{"compound": "the aqueous cleavage of the Si-Si bond of Si(SiH3)F2-SiH3 (a cluster model of silicon) by F⁻", "system": "2 further explicit waters, etchant at 1 mol/L, associative path", "method": "LC-ωPBE-D3(BJ)/SMD//B3LYP-D4", "remark": "this method missed its lab check", "ΔGRC relative to isolated reactants (T = 25 °C) [kJ mol⁻¹]": 22.4, "Gibbs energy of activation Δ‡G for TS1 measured from the isolated reactants (formation of the Si-F bond, 25 °C) [kJ mol⁻¹]": 30.1, "relative free energy ΔG of the adduct IM1 at 25 °C (separated reactants taken as zero) [kJ mol⁻¹]": -19.8, "Gibbs energy of the second transition state relative to the separated reactants (Si-O forms and Si-Si breaks, 25 °C) [kJ/mol]": 57.7, "ΔG of the second intermediate vs. separated reactants (bond broken, new group bound to the center, 25 °C) [kJ mol⁻¹]": 50.0, "ΔG(separated reactants → TS3) at 25 °C with 2 H transfers in TS3 [kJ mol⁻¹]": 44.5}
{"compound": "InF₃(011̄2) slab", "system": "ligand transfer F* + SiBr4 → Br* + SiFBr3, which hands Br to a top In atom (originally bonded to 6 F), A = 1.17 nm² per surface cell", "method": "RPBE//r²SCAN+rVV10", "remark": "r2SCAN+rVV10 missed its lab check on barriers; a more strongly bound state lies off this path", "largest cumulative energy rise from any state to a later one on the reaction and desorption pathway [eV]": 0.94}
{"compound": "hydroxylated hexagonal La2O3(0001), with 10.0 OH per nm²", "system": "reaction O-H* + O-AlMeCl* → (O)2AlCl* + CH4 (later ligand exchange; following O-H* + AlMe2Cl → O-AlMeCl* + CH4; the grafted Al is bonded to one O and one OH of the surface), 1.20 nm² cell", "method": "r²SCAN+rVV10", "zero-point energy correction to the activation energy [eV]": -0.11, "zero-point energy correction to the reaction energy to the separated products [eV]": -0.03}
{"compound": "4H-SiC", "system": "complex of a silicon vacancy and carbon-site sulfur, hk configuration, C(h) and Si(k) sites, total magnetic moment 1 μ_B for q = -1 and 0 μ_B for q = -2", "method": "DD-r²SCAN", "remark": "such values missed their lab check", "emission bandwidth at 0 K for electron capture by a center of charge -1 [eV]": 0.43, "PL band width W(0 K) for hole capture by the -2 state [eV]": 0.39}
{"compound": "solid Cr(C6H7N)(CO)3 (C6H7N has SMILES Nc1ccccc1)", "system": "molecular crystal, space group P1̄, Z = 2 in the primitive cell", "method": "r²SCAN+rVV10//rev-vdW-DF2", "remark": "the same calculation in rev-vdW-DF2 missed its lab check on differences between like compounds", "ΔE_sub (static, no vibrations) [kJ mol⁻¹]": 133.5, "Δ_subH at 298 K [kJ mol⁻¹]": 127.2}
{"compound": "amorphous InGaZnO_x (In/Ga/Zn molar ratio 5/1/6)", "system": "In atom (bonded to 6 O at 2.12 to 2.32 Å), quenched structure 7, no defects", "method": "LAK on r²SCAN geometries", "remark": "such values missed their lab check, which had only other elements; a learned potential made the glass", "quadrupole coupling constant C_Q of ¹¹⁵In [MHz]": 223}
{"compound": "non-crystalline Ga-Zn oxide of metal composition Ga:Zn = 2:1", "system": "Ga atom (bonded to 5 O; 3.54 Å from the defect) at interstitial H (charge -1; as H on metal; nearest metals Ga at 1.6 Å, Ga at 3.3 Å, Ga at 3.4 Å, Ga at 3.5 Å and Ga at 3.5 Å)", "method": "r2SCAN", "remark": "not checked against measurements; a learned potential made the glass; usually not the lowest form at this charge; without the cell's charged background, about 0.2 eV higher per unit of positive charge; with the core hole its sign may differ", "initial-state gallium 1s core-electron binding energy minus its mean value in the film without defects [eV]": 0.02, "initial-state ΔBE(Ga 1s) vs. the same atom without the defect [eV]": 0.06}
{"compound": "Ru", "space_group": "P6₃/mmc", "system": "cleavage along a (0001) plane doped with Pd at Ru sites, Pd areal density 3.95 nm⁻², i.e. 1 per 4 in-plane primitive cells, uncharged cell, interlayer spacing 2.13 Å at the cut", "method": "PBEsol on rescaled r²SCAN geometries", "remark": "not checked against measurements", "Griffith work of fracture after relaxation (both fracture surfaces together) [J/m2]": 5.53}
{"compound": "hafnium zirconium oxide HfZrO₄", "space_group": "Pc", "system": "complex of zirconium-site yttrium and zirconium-site lanthanum, polar orthorhombic phase, Hf and Zr in alternate (001) planes, charge -1, spin 1/2, about C1 symmetry, nucleus: Y with 8 O at 2.14 to 2.92 Å, part of the defect, 2.23 Å from the atom with the most spin", "method": "DD-PBE0 on HSE06 geometries", "remark": "this charge is never the stable one", "atomic spin population (Voronoi partitioning) [electrons]": -0.006}
{"compound": "zirconium grain-boundary diffusion along the CSL Σ5 (310)[001] symmetric tilt boundary in face-centred cubic copper", "method": "PBEsol", "remark": "the same calculation in r2SCAN missed its lab check", "segregation energy referenced to the solute's lowest-energy site in bulk Cu (negative values favor segregation) [eV]": -1.69}
{"compound": "amorphous In-Ga-Zn oxide (In:Ga:Zn = 1:2:1)", "system": "Zn atom (neighbours O at 1.87, 1.93 and 1.93 Å; nearest metal Ga at 3.13 Å; 2.02 Å from the defect) at an O vacancy with two H 2.4 and 2.7 Å away (charge +1; as H2; the missing O was bonded to 1 In, 1 Ga and 1 Zn; the metals nearest to the vacant site are Ga at 2.0 Å, Zn at 2.0 Å, In at 2.9 Å, Ga at 3.1 Å and Ga at 3.2 Å)", "method": "LAK on r²SCAN geometries", "remark": "a learned potential made the glass; this form is never the stable one in HSE06", "local s spin magnetization inside the PAW sphere [electrons]": 0.016, "p-projected spin density integrated over the atomic PAW sphere [electrons]": 0.026, "d-orbital spin population in the atom's PAW sphere [electrons]": 0.014}
{"compound": "amorphous HfSiO4", "system": "reaction Si-O + H2S → Si-SH + H-O of one molecule with one Si-O bond, at one 1.6 Å bond picked for a low transition state, with the attacked Si bonded to 4 O, and the leaving O to 2 Si at an angle of 130° to the bond", "method": "rev-vdW-DF2 on r²SCAN+rVV10 geometries", "remark": "the same calculation in r2SCAN+rVV10 missed its lab check on reaction energies; a learned potential made the glass; the search is unsure in glasses with a metal; the molecule splits at another bond first; the attacked bond doesn't fully break", "overall reaction energy from the free gas molecule and guest-free glass to the product (negative if downhill) [eV]": -0.11}
{"compound": "niobium silicide NbSi₂", "space_group": "P6₂22", "system": "interstitial oxygen diffusion, along the fastest diffusion direction, in the (001) plane", "method": "r²SCAN + harmonic transition-state theory", "remark": "not checked against measurements; reaching this path from the most stable site may cost more", "common logarithm of the diffusion constant in m² s⁻¹ at 100 °C": -14.3, "common logarithm of the diffusion constant in m² s⁻¹ at 400 °C": -11.0, "common logarithm of the diffusion constant in m² s⁻¹ at 800 °C": -9.4, "Arrhenius activation energy Ea of diffusion at 400 °C [eV]": 0.56, "base-10 logarithm of the Arrhenius prefactor for diffusion in m²/s at 400 °C": -6.9}
{"compound": "amorphous InGaZnO_x (In/Ga/Zn molar ratio 3/1/1)", "system": "metal atom (of those within 4 Å) whose 1s level changes most at interstitial H (charge +1)", "method": "LAK ΔSCF on r²SCAN geometries", "remark": "not checked against measurements; a learned potential made the glass; without the cell's charged background, about 0.2 eV higher per unit of positive charge; some sites aren't minima in HSE06; some sites include a lasting rearrangement of the glass", "mean In 3d core-level binding-energy shift over 22 In sites (relative to the In mean in the defect-free film) [eV]": 0.23, "In 3d binding energy minus its mean value in the defect-free film (minimum over 22 In sites) [eV]": -0.40, "highest In 3d core-level shift among 22 In sites, relative to the mean In 3d binding energy of the defect-free film [eV]": 0.72, "In 3d core-level shift (CLS) averaged over the 8 sites with 5 O as bonded neighbours and referenced to the mean In binding energy in the defect-free film [eV]": 0.37, "In 3d core-level shift (CLS) averaged over the 13 sites with 6 O as bonded neighbours and referenced to the mean In binding energy in the defect-free film [eV]": 0.13}
{"compound": "monoclinic Ga₂O₃", "system": "complex of lithium in an interstitial position and oxygen-site nitrogen, charge +1, spin 1/2, on the O site with 3 Ga at a mean 1.87 Å, about C1 symmetry, nucleus: Ga with 3 O at 1.83 to 1.86 Å and 1 N at 1.89 Å, 1.89 Å from the atom with the most spin", "method": "PBEsol on HSE06 geometries", "CQ(⁶⁹Ga) [MHz]": 18.1, "atomic spin population (Voronoi partitioning) [electrons]": 0.001}
{"compound": "one Pb atom on free-standing monolayer 1H-MoSe2 with a vacancy of one Mo and three of its Se neighbours (cut from the upper face)", "method": "RPBE on r²SCAN+rVV10 geometries", "remark": "not checked against measurements; assumes that the spin changes freely; leaving the opening costs more", "through-layer migration barrier for an atom landing on the upper face, relative to its landing site [eV]": 0.95, "through-sheet diffusion barrier from below, starting at the landing site [eV]": 0.94}
{"compound": "gallium nitride GaN", "space_group": "P6₃mc", "system": "Na_i at the mixed-type threading dislocation (b = a+c), b = 1/3⟨11-23⟩, line direction [0001], slip plane (11̄00), lowest-energy core found, one defect every 10.4 Å along the line", "method": "HSE06 on r²SCAN geometries", "remark": "the same calculation in r2SCAN missed its lab check in Si; the core shifts or is rebuilt, so it depends on the defects' spacing; may not be converged with the cell's size; the clean core glided as it trapped holes", "segregation energy to the dislocation with EF at VBM + 1 eV, sign chosen so that positive means attraction [eV]": 3.05, "segregation energy to the dislocation with EF at VBM + 2.79 eV, sign chosen so that positive means attraction [eV]": 4.79}
{"compound": "the aqueous cleavage of the Si-O bond of Si(OSiH3)(OH)2-OH (a cluster model of SiO2) by HF2⁻ with NH4⁺", "system": "3 further explicit waters, etchant at 1 mol/L, its parts already together, associative path", "method": "r²SCAN-D4/SMD//B3LYP-D4", "remark": "this method missed its lab check", "G(product complex) − G(separated reactants) at 25 °C [kJ mol⁻¹]": -0.6}
{"compound": "bare Pd(111) substrate", "system": "ordered monolayer of the phosphonic acid C8H19O3P (R-PO(OH)2 → RPO3H* + ½ H2, R = octyl)", "method": "r²SCAN+rVV10 on rev-vdW-DF2 geometries", "remark": "this kind of calculation missed its lab check; r2SCAN+rVV10's magnetism here may be an artefact; at one density or more, without spin, though the layer may be magnetic", "packing density with the lowest energy per molecule among 3.81, 4.36 and 5.09 [molecules/nm²]": 3.81}
{"compound": "α-Al₂O₃(11̄02) (hydroxylated, terminal OH 4.1/nm², bridging OH 4.1/nm²)", "system": "ordered monolayer of the aminosilane C22H49NSi (O-H* + R-SiMe2(NMe2) → O-SiMe2R* + HNMe2, R = octadecyl), molecules packed at 2.74 per nm², 2 to a cell", "method": "rev-vdW-DF2", "remark": "this kind of calculation missed its lab check; such changes were mostly too negative", "surface-dipole contribution to the work function change on coating (vacuum-level step, no band bending) [eV]": 0.15}
{"compound": "adsorbate-free Rh(111)", "system": "band of the symmetric Rh-Si stretch of Si bonded to three Rh (one mode per cell) at the reacting site after the step SiH3* → SiH2* + H* (earlier: SiH4 dissociates at its bond to H), A_cell = 1.0 nm²", "method": "PBEsol", "remark": "such values missed their lab check in r2SCAN+rVV10; two H had left the Si atom beforehand, which the equation doesn't show; the product may have lower forms", "harmonic vibrational frequency [cm⁻¹]": 387}
{"compound": "non-crystalline Ga-Zn oxide of metal composition Ga:Zn = 1:2", "system": "O vacancy with one H 2.9 Å away (charge 0; as H on metal; the missing O was bonded to 1 Ga and 3 Zn; the metals nearest to the vacant site are Zn at 1.7 Å, Zn at 1.9 Å, Ga at 3.4 Å, Zn at 3.4 Å and Ga at 3.6 Å)", "method": "HSE06", "remark": "not checked against measurements; a learned potential made the glass", "excess energy over the mean of the next higher and next lower charge states (positive means never the ground state) [eV]": 1.34}
{"compound": "antipolar orthorhombic (Pbca) Hf0.5Zr0.5O2 with La on 6.25% of the cation sites and H on 3.12% of the anion sites", "system": "stress-free, one quasi-random Hf15Zr15La2O62H2 cell", "method": "LDA", "remark": "not checked against measurements", "energy relative to the polar orthorhombic Pca2_1 phase [meV per formula unit]": -9.1}
{"compound": "non-crystalline In-Ga oxide of metal composition In:Ga = 3:1", "system": "O atom (bonded to 3 In and 1 Ga at 1.93 to 2.29 Å), quenched structure 5, no defects", "method": "r²SCAN with semicore states", "remark": "such values missed their lab check; a learned potential made the glass", "¹⁷O quadrupolar coupling constant C_Q [MHz]": 1.75}